DFT results

crystal	symmetry	system	functional	remark	activation energy for V-vacancy-mediated diffusion at equilibrium under V-rich conditions, referenced to the most stable site [eV]	equilibrium activation energy Q for diffusion via V vacancies in the N-rich limit, measured from its lowest-energy site [eV]
VN	P-6m2	dissolved K, rich limits set by the pure elements or spontaneous vacancies, ignoring other compounds	r2SCAN meta-GGA	this method missed its lab check; a structure wasn't relaxed in its final electronic state; this route is in doubt	6.30	3.59
V2N	P-31m	K solute, chemical-potential range limited by precipitation of the pure elements or by vacancies forming spontaneously, without other compounds as competing phases	optB86b-vdW on r²SCAN geometries	the same calculation in r2SCAN missed its lab check	4.60	2.95